DFT results

We ran r2SCAN+rVV10 on monoclinic Ag2RbBr2Cl in P21/m, monoclinic and found that its Rb 4p electron count per atom (filled states) is 6.0, its VBM-referenced center of mass of the occupied Rb 4p partial DOS is -9.62 eV, its Ag 4d electron count per atom (filled states) is 9.9, its VBM-referenced center of mass of the occupied Ag 4d partial DOS is -2.47 eV, its Br 4p electron count per atom (filled states) is 5.5 and its VBM-referenced center of mass of the occupied Br 4p partial DOS is -1.98 eV. When monoclinic KIn3Cl6 (potassium indium chloride) in P21/c, monoclinic is calculated with r2SCAN+rVV10, the K 3p electron count per atom (filled states) is 6.0, the VBM-referenced center of mass of the occupied K 3p partial DOS is -12.75 eV, the In 5s electron count per atom (filled states) is 1.5, the VBM-referenced center of mass of the occupied In 5s partial DOS is -2.59 eV, the In 5p electron count per atom (filled states) is 1.0 and the Cl 3p electron count per atom (filled states) is 5.5. When tetragonal CuLuOS in P4/nmm, tetragonal is calculated with r2SCAN meta-GGA, the minimum Lu–O interatomic distance is 2.18 angstrom and the minimum Cu–S interatomic distance is 2.39 angstrom. When rhombohedral tin disulfide (SnS2) in R-3m, rhombohedral is calculated with r2SCAN+rVV10, the average atomic basin volume of tin from Bader analysis is 14.4 Å^3 and the average atomic basin volume of sulfur from Bader analysis is 27.8 Å^3. We ran r2SCAN meta-GGA on ScZrSnC in P63mc and found that its enthalpy of formation is -0.85 eV/atom. We ran r2SCAN+rVV10 on orthorhombic C7H6CuN4 in Cmcm, orthorhombic and found that its H 1s electron count per atom (filled states) is 0.7 and its VBM-referenced center of mass of the occupied H 1s partial DOS is -6.49 eV. We ran HSE06 hybrid DFT on C13H11CuN3O5S in P1 and found that its calculated band-gap energy is 3.52 eV. We ran r2SCAN meta-GGA on monoclinic Sr2PtGe2 (strontium platinum germanide) in C2/m, monoclinic and found that its minimum Pt–Ge interatomic distance is 2.52 angstrom and its minimum Sr–Ge interatomic distance is 3.21 angstrom.